DFT results

We ran HLE16 on Ba2Pb4TiO8 (space group I4/mmm) and found that its strong optical absorption onset E_onset at 10 μm⁻¹ is 2.601 eV, its reflectance (589 nm) is 21.93 %, its refractive index at 589 nm is 2.760, its optical constant k at λ = 589 nm is 0.065, its refractive index at 193 nm is 1.553 and its optical constant k at λ = 193 nm is 1.371.
We ran r2SCAN meta-GGA on ordered Sr0.25Ca0.75Po (space group Pm-3m) (under biaxial strain of +1% in the (110) plane) and found that its strong optical absorption onset E_onset at 10 μm⁻¹ is 2.833 eV, its reflectance (589 nm) is 24.37 %, its refractive index at 589 nm is 2.950, its optical constant k at λ = 589 nm is 0.003, its refractive index at 193 nm is 1.295 and its optical constant k at λ = 193 nm is 2.382.
We ran TASK on In2Al5Sb6As (space group R3m) and found that its strong optical absorption onset E_onset at 10 μm⁻¹ is 2.640 eV, its reflectance (589 nm) is 29.90 %, its refractive index at 589 nm is 3.411, its optical constant k at λ = 589 nm is 0.076, its refractive index at 193 nm is 1.201 and its optical constant k at λ = 193 nm is 2.532.
We ran RS-DDH on Sr4Zr3O10 (space group I4/mmm) and found that its strong optical absorption onset E_onset at 10 μm⁻¹ is 6.567 eV, its reflectance (589 nm) is 9.689 %, its refractive index at 589 nm is 1.904, its optical constant k at λ = 589 nm is 0.000, its refractive index at 193 nm is 2.474 and its optical constant k at λ = 193 nm is 0.075.
We ran AK13 on ordered Cd0.8Zn0.2O (space group R3m) (external pressure of 8 GPa) and found that its strong optical absorption onset E_onset at 10 μm⁻¹ is 2.637 eV, its reflectance (589 nm) is 12.05 %, its refractive index at 589 nm is 1.972, its optical constant k at λ = 589 nm is 0.369, its refractive index at 193 nm is 1.806 and its optical constant k at λ = 193 nm is 0.487.
When Ca2Si3O8 (space group C2/m) (+0.5% biaxial strain in the (001) plane) is calculated with DFT (PBEsol), the strong optical absorption onset E_onset at 10 μm⁻¹ is 6.175 eV, the reflectance (589 nm) is 9.141 %, the refractive index at 589 nm is 1.867, the optical constant k at λ = 589 nm is 0.000, the refractive index at 193 nm is 2.216 and the optical constant k at λ = 193 nm is 0.181.
When CoSnTe (space group P21/c) is calculated with HSE06 hybrid DFT, the strong optical absorption onset E_onset at 10 μm⁻¹ is 1.032 eV, the reflectance (589 nm) is 51.10 %, the refractive index at 589 nm is 4.753, the optical constant k at λ = 589 nm is 2.405, the refractive index at 193 nm is 1.125 and the optical constant k at λ = 193 nm is 2.496.
We ran DFT (PBEsol) on MgHF (space group Pmn21) and found that its strong optical absorption onset E_onset at 10 μm⁻¹ is 5.325 eV, its reflectance (589 nm) is 6.674 %, its refractive index at 589 nm is 1.697, its optical constant k at λ = 589 nm is 0.000, its refractive index at 193 nm is 2.282 and its optical constant k at λ = 193 nm is 1.093.
When thoreaulite (SnTa2O6) is calculated with HSE06 hybrid DFT, the strong optical absorption onset E_onset at 10 μm⁻¹ is 3.496 eV, the reflectance (589 nm) is 17.11 %, the refractive index at 589 nm is 2.411, the optical constant k at λ = 589 nm is 0.000, the refractive index at 193 nm is 2.325 and the optical constant k at λ = 193 nm is 1.451. Measurements on it find a refractive index of 2.499 (at 589 nm, greatest principal value).
We ran HSE06 hybrid DFT on Cu2CdSiTe4 (space group Aem2) and found that its strong optical absorption onset E_onset at 10 μm⁻¹ is 2.097 eV, its reflectance (589 nm) is 31.37 %, its refractive index at 589 nm is 3.474, its optical constant k at λ = 589 nm is 0.481, its refractive index at 193 nm is 1.873 and its optical constant k at λ = 193 nm is 2.145.
We ran LAK on PbBPO5 (space group P3121) and found that its strong optical absorption onset E_onset at 10 μm⁻¹ is 5.656 eV, its reflectance (589 nm) is 9.014 %, its refractive index at 589 nm is 1.858, its optical constant k at λ = 589 nm is 0.000, its refractive index at 193 nm is 2.329 and its optical constant k at λ = 193 nm is 0.437.
When HfSiC2 (space group R3m) is calculated with HSE06 hybrid DFT, the strong optical absorption onset E_onset at 10 μm⁻¹ is 2.351 eV, the reflectance (589 nm) is 30.95 %, the refractive index at 589 nm is 3.492, the optical constant k at λ = 589 nm is 0.229, the refractive index at 193 nm is 2.333 and the optical constant k at λ = 193 nm is 1.776.
When Ca2PN3 (space group Cmce) is calculated with r2SCAN meta-GGA, the strong optical absorption onset E_onset at 10 μm⁻¹ is 3.909 eV, the reflectance (589 nm) is 15.28 %, the refractive index at 589 nm is 2.283, the optical constant k at λ = 589 nm is 0.000, the refractive index at 193 nm is 2.423 and the optical constant k at λ = 193 nm is 0.928.
When Y3GaO6 (space group Cmc21) is calculated with DFT (PBEsol), the strong optical absorption onset E_onset at 10 μm⁻¹ is 4.758 eV, the reflectance (589 nm) is 13.08 %, the refractive index at 589 nm is 2.133, the optical constant k at λ = 589 nm is 0.000, the refractive index at 193 nm is 2.611 and the optical constant k at λ = 193 nm is 0.765.
When monoclinic yttrium oxide (space group C2/m) (external pressure of 10 GPa) is calculated with DFT (PBEsol), the strong optical absorption onset E_onset at 10 μm⁻¹ is 5.014 eV, the reflectance (589 nm) is 14.02 %, the refractive index at 589 nm is 2.197, the optical constant k at λ = 589 nm is 0.000, the refractive index at 193 nm is 2.893 and the optical constant k at λ = 193 nm is 0.812. Measurements on Y2O3 (B, C2/m) at ambient pressure find a refractive index of 1.97 (at 589 nm).
When Te2O2SeS (space group Pm) (under biaxial strain of +2% in the (001) plane, other dimensions fixed) is calculated with rev-vdW-DF2 (remark: doubtful: it relaxed to a cell whose proportions differ from the given one's by over 8%), the strong optical absorption onset E_onset at 10 μm⁻¹ is 1.793 eV, the reflectance (589 nm) is 45.12 %, the refractive index at 589 nm is 4.764, the optical constant k at λ = 589 nm is 1.224, the refractive index at 193 nm is 1.042 and the optical constant k at λ = 193 nm is 1.362.
When In3GaAl2As6 (space group Cm) (under biaxial strain of +2.4% in the (001) plane) is calculated with vdW-DF-cx, the strong optical absorption onset E_onset at 10 μm⁻¹ is 1.559 eV, the reflectance (589 nm) is 42.53 %, the refractive index at 589 nm is 4.010, the optical constant k at λ = 589 nm is 1.676, the refractive index at 193 nm is 0.954 and the optical constant k at λ = 193 nm is 2.337.
When 2H-YCuO2 (under biaxial strain of -4.5% in the (0001) plane) is calculated with r2SCANh, the strong optical absorption onset E_onset at 10 μm⁻¹ is 3.914 eV, the reflectance (589 nm) is 13.64 %, the refractive index at 589 nm is 2.171, the optical constant k at λ = 589 nm is 0.000, the refractive index at 193 nm is 1.599 and the optical constant k at λ = 193 nm is 0.470.
When In2AlPAs2 (space group Pm) (at the lattice parameters of In2GaPAs2) is calculated with HSE06 hybrid DFT, the strong optical absorption onset E_onset at 10 μm⁻¹ is 2.585 eV, the reflectance (589 nm) is 30.61 %, the refractive index at 589 nm is 3.459, the optical constant k at λ = 589 nm is 0.242, the refractive index at 193 nm is 1.586 and the optical constant k at λ = 193 nm is 2.709.
We ran HSE06 hybrid DFT on ordered Al2Te0.5Se2.5 (space group C2) and found that its strong optical absorption onset E_onset at 10 μm⁻¹ is 3.041 eV, its reflectance (589 nm) is 30.18 %, its refractive index at 589 nm is 3.437, its optical constant k at λ = 589 nm is 0.064, its refractive index at 193 nm is 2.451 and its optical constant k at λ = 193 nm is 2.771.
We ran HSE06 hybrid DFT on magnesium indium selenide (space group I422) (external pressure of 4 GPa) and found that its strong optical absorption onset E_onset at 10 μm⁻¹ is 2.678 eV, its reflectance (589 nm) is 27.84 %, its refractive index at 589 nm is 3.224, its optical constant k at λ = 589 nm is 0.172, its refractive index at 193 nm is 2.117 and its optical constant k at λ = 193 nm is 2.116.
We ran r2SCAN meta-GGA on RbVBr6 (space group F-43m) and found that its strong optical absorption onset E_onset at 10 μm⁻¹ is 0.972 eV, its reflectance (589 nm) is 6.817 %, its refractive index at 589 nm is 1.238, its optical constant k at λ = 589 nm is 0.553, its refractive index at 193 nm is 1.482 and its optical constant k at λ = 193 nm is 0.068.
We ran r2SCAN meta-GGA on LiBa4Nb3O12 (space group Im-3m) and found that its strong optical absorption onset E_onset at 10 μm⁻¹ is 3.295 eV, its reflectance (589 nm) is 16.61 %, its refractive index at 589 nm is 2.376, its optical constant k at λ = 589 nm is 0.000, its refractive index at 193 nm is 1.637 and its optical constant k at λ = 193 nm is 0.591.
We ran HSE06 hybrid DFT on ordered Mg0.25Cd0.5Hg0.25S (space group I-42m) (uniaxial [100] strain of -0.8%) and found that its strong optical absorption onset E_onset at 10 μm⁻¹ is 3.688 eV, its reflectance (589 nm) is 17.22 %, its refractive index at 589 nm is 2.418, its optical constant k at λ = 589 nm is 0.005, its refractive index at 193 nm is 2.503 and its optical constant k at λ = 193 nm is 1.121.
We ran HSEsol on arsenic trifluoride (space group Ama2) and found that its strong optical absorption onset E_onset at 10 μm⁻¹ is 7.097 eV and its optical constant k at λ = 589 nm is 0.000.
We ran SCAN on HSbTe2 (space group C2/m) and found that its strong optical absorption onset E_onset at 10 μm⁻¹ is 1.519 eV, its reflectance (589 nm) is 48.37 %, its refractive index at 589 nm is 4.688, its optical constant k at λ = 589 nm is 1.992, its refractive index at 193 nm is 1.192 and its optical constant k at λ = 193 nm is 1.314.
We ran DFT (PBEsol) on Si2PN3 (space group P21) (at the lattice parameters of Ge2PN3) and found that its strong optical absorption onset E_onset at 10 μm⁻¹ is 2.247 eV, its reflectance (589 nm) is 32.45 %, its refractive index at 589 nm is 3.625, its optical constant k at λ = 589 nm is 0.273, its refractive index at 193 nm is 2.365 and its optical constant k at λ = 193 nm is 1.844.
We ran DFT (PBEsol) on YbI2 (space group Pnnm) (+5.4% shear strain between [001] and [100]) and found that its strong optical absorption onset E_onset at 10 μm⁻¹ is 4.384 eV, its reflectance (589 nm) is 14.54 %, its refractive index at 589 nm is 2.232, its optical constant k at λ = 589 nm is 0.000, its refractive index at 193 nm is 2.072 and its optical constant k at λ = 193 nm is 1.765.
We ran AM05 on ThRhAs (space group F-43m) and found that its strong optical absorption onset E_onset at 10 μm⁻¹ is 1.238 eV, its reflectance (589 nm) is 34.51 %, its refractive index at 589 nm is 3.070, its optical constant k at λ = 589 nm is 1.478, its refractive index at 193 nm is 1.702 and its optical constant k at λ = 193 nm is 2.827.
When Ca4Al2Ge2AsP (space group Pm) (on the lattice of Sr4Al2Ge2AsP) is calculated with DFT (PBEsol), the strong optical absorption onset E_onset at 10 μm⁻¹ is 0.944 eV, the reflectance (589 nm) is 47.85 %, the refractive index at 589 nm is 4.029, the refractive index at 193 nm is 1.032 and the optical constant k at λ = 193 nm is 1.919.
When Ba2Ca4TiO8 (space group I4/mmm) (on the lattice of Ba2Sr4TiO8) is calculated with DFT (PBEsol), the strong optical absorption onset E_onset at 10 μm⁻¹ is 3.336 eV, the reflectance (589 nm) is 14.21 %, the refractive index at 589 nm is 2.210, the optical constant k at λ = 589 nm is 0.000, the refractive index at 193 nm is 2.060 and the optical constant k at λ = 193 nm is 0.875.
We ran AK13 on Tl3SeO3F3 (space group R3m) and found that its strong optical absorption onset E_onset at 10 μm⁻¹ is 2.646 eV, its reflectance (589 nm) is 13.53 %, its refractive index at 589 nm is 2.164, its optical constant k at λ = 589 nm is 0.000, its refractive index at 193 nm is 2.273 and its optical constant k at λ = 193 nm is 0.723.